{"compound": "LiGaSeS", "space_group": "I212121", "system": "-0.75% isotropic strain within the (001) plane", "method": "GW (G0W0 from HSE06)", "computed band gap [eV]": 4.50}
{"compound": "Cd3ZnSTe3", "space_group": "P3m1", "method": "LC-ωPBE", "computed band gap [eV]": 5.69}
{"compound": "L12 ZrRh3", "space_group": "Pm-3m", "system": "+1.2% isotropic strain within the (111) plane", "method": "HSE06", "computed band gap [eV]": 0.00}
{"compound": "HfTaNbAl9", "space_group": "Fmm2", "method": "PBEsol", "computed band gap [eV]": 0.00}
{"compound": "LaSc5O9", "space_group": "Cm", "method": "CAM-B3LYP+SOC", "computed band gap [eV]": 7.93}
{"compound": "In6S2Se2Te5", "space_group": "C2/m", "method": "HSE06+D3(BJ)", "computed band gap [eV]": 0.00}
{"compound": "TiPd7", "space_group": "I4/mmm", "system": "-1.2% isotropic strain within the (100) plane", "method": "HSE06", "computed band gap [eV]": 0.00}
{"compound": "Li2CdSnBr6", "space_group": "R3", "system": "+1.5% biaxial (10-10) strain at constant perpendicular cell length", "method": "HSE06", "computed band gap [eV]": 3.24}
{"compound": "Mg3Ir2RuIn3", "space_group": "P-62m", "method": "PBEsol+DMFT", "computed band gap [eV]": 0.00}
{"compound": "MgO", "space_group": "Fm-3m", "system": "+4.5% [001]/[110] shear strain", "method": "HSE06", "computed band gap [eV]": 6.35, "lab value": "unstrained MgO (rock-salt, Fm-3m): band gap 8.0 eV (approximate value)"}
{"compound": "In2GeTe", "space_group": "I-42d", "method": "HISS", "computed band gap [eV]": 0.79}
{"compound": "Sc6Sn2C", "space_group": "P-3m1", "system": "on the lattice of Sc6Sn2O", "method": "r2SCAN+rVV10", "computed band gap [eV]": 0.00}